Computed values

TiCu6Al in Pmm2, neutral Al-on-Ti antisite, 32-atom cell, from the pure elements | PBEsol | formation energy: -0.57 eV
Sn2Ge5Si in P3m1, neutral H interstitial, 32-atom cell, from the pure elements | rev-vdW-DF2 (remark: doubtful: it includes the strain energy of another functional's geometry) | formation energy: 1.26 eV
ZnMg2PAs in P3m1, #156, neutral P vacancy, relative to the pure elements, supercell of 30 atoms | PET-OMat-S+D3(BJ) (machine-learned potential) | formation energy: 2.51 eV
Al2GaP2As in P1, #1, neutral Ga-on-Al antisite (site 2 of 4), relative to the pure elements, supercell of 24 atoms | LDA (remark: doubtful: it includes the strain energy of another functional's geometry) | formation energy: 0.41 eV
YN in P63/mmc, neutral N vacancy, 48-atom cell, N-rich | PBEsol | formation energy: 3.62 eV
NbW2CN2 in P-6m2, neutral N vacancy, 24-atom cell, from the pure elements | LDA | formation energy: 3.90 eV
rocksalt MgS, neutral S vacancy, magnesium-rich, 32 atoms/cell | PBE (remark: doubtful: it includes the strain energy of another functional's geometry) | formation energy: 1.24 eV
stishovite (SiO2) in P42/mnm, neutral Si vacancy, under -3.6% of biaxial strain in the (001) plane, 24-atom cell, Si-rich | r²SCAN (remark: doubtful: it includes the strain energy of another functional's geometry) | formation energy: 14.94 eV
BN in Fmm2, #42, neutral N vacancy, nitrogen-rich, 24 atoms/cell | PBE (remark: doubtful: it includes the strain energy of another functional's geometry) | formation energy: 7.69 eV
BiTeI in P3m1, #156, neutral Bi vacancy, relative to the pure elements, supercell of 27 atoms | r2SCAN+D3(BJ) | formation energy: 3.44 eV
W2S3Se in P-6m2, #187, neutral W vacancy (site 3 of 3), relative to the pure elements, supercell of 36 atoms | PBE+D3(BJ) | formation energy: 6.20 eV
B2 AlIr in Pm-3m, neutral B interstitial, 32-atom cell, Al-rich | PBE | formation energy: 4.24 eV
Ta3TiSi8 in C222, neutral Ta vacancy (10-fold site), 24-atom cell, from the pure elements | PET-OMat-S (machine-learned potential) | formation energy: 3.53 eV
GeSi5 in I-4m2, #119, neutral Ge vacancy, germanium-rich, 30 atoms/cell | MS2 (remark: doubtful: it includes the strain energy of another functional's geometry) | formation energy: 4.01 eV
GeSi3O8 in Cmmm, neutral O vacancy (site 1 of 3), 24-atom cell, from the pure elements | optB86b-vdW (remark: doubtful: it includes the strain energy of another functional's geometry) | formation energy: 5.47 eV
Se5S in C2, #5, neutral Se-on-S antisite, selenium-rich, 36 atoms/cell | revPBE+D3(BJ) (remark: doubtful: it includes the strain energy of another functional's geometry) | formation energy: 0.04 eV
SnPbSe2 in P4/mmm, neutral Se vacancy (next to 2 Pb and 4 Sn), 32-atom cell, from the pure elements | PBEsol | formation energy: 2.14 eV
Cu3AuMg2 in R-3m, #166, neutral Au-on-Cu antisite, biaxially strained by -0.75% in the (0001) plane ({111} in cubic notation), cell of 24 atoms, elemental reference states | PET-OMat-S (machine-learned potential) | formation energy: -0.28 eV
Bi3TeSe2 in P3m1, #156, neutral Se vacancy (site 3 of 4), relative to the pure elements, supercell of 36 atoms | PET-OMat-S+D3(BJ) (machine-learned potential) | formation energy: 2.20 eV
2H-MoSe2 in P63/mmc, neutral Li interstitial, 24-atom cell, Se-rich | PBEsol (remark: doubtful: it includes the strain energy of another functional's geometry) | formation energy: -0.01 eV
eta2-AlCu in C2/m, neutral Al vacancy (next to 3 Al and 8 Cu), 30-atom cell, Cu-rich | LDA (remark: doubtful: it includes the strain energy of another functional's geometry) | formation energy: 1.82 eV
BiCuOTe in P4/nmm, #129, neutral Te vacancy, relative to the pure elements, supercell of 32 atoms | r²SCAN (remark: doubtful: it includes the strain energy of another functional's geometry) | formation energy: 2.21 eV
β-V2N in P-31m, neutral B interstitial, 27-atom cell, N-rich | revPBE (remark: doubtful: it includes the strain energy of another functional's geometry) | formation energy: 1.66 eV
SiC in R3m, neutral Si-on-C antisite, under +2% of biaxial strain in the (111) plane, 54-atom cell, C-rich | MACE-MPA-0+D3(BJ) (machine-learned potential) | formation energy: 4.03 eV
Ge4SSe7 in C2, #5, neutral Ge vacancy (next to 4 Se), relative to the pure elements, supercell of 36 atoms | r²SCAN | formation energy: 2.73 eV
ScIn2N3 in Cmc21, #36, neutral In vacancy (site 1 of 2), relative to the pure elements, supercell of 24 atoms | PET-OMat-S (machine-learned potential) | formation energy: 6.19 eV
YSc5N6 in P-3m1, neutral Sc vacancy (site 2 of 3), 36-atom cell, from the pure elements | PBE (remark: doubtful: it includes the strain energy of another functional's geometry) | formation energy: 9.45 eV
SnGeSeTe in R3m, neutral Te-on-Se antisite, 28-atom cell, from the pure elements | PET-MAD-S 1.6 (machine-learned potential) | formation energy: 0.34 eV
WTaS2Se2 in P3m1, #156, neutral S vacancy (next to 3 W), relative to the pure elements, supercell of 24 atoms | r2SCAN+D3(BJ) | formation energy: 4.02 eV
Zr3CN in R-3, #148, neutral C-on-N antisite, relative to the pure elements, supercell of 30 atoms | PBE (remark: doubtful: it includes the strain energy of another functional's geometry) | formation energy: 1.91 eV
Al2GaIn3N6 in P3m1, #156, neutral N vacancy (site 2 of 6), relative to the pure elements, supercell of 36 atoms | PET-OMat-S (machine-learned potential) | formation energy: 3.08 eV
PtSSe in P-3m1, #164, neutral H interstitial defect, relative to the pure elements, supercell of 24 atoms | PBE+D3(BJ) | formation energy: 0.67 eV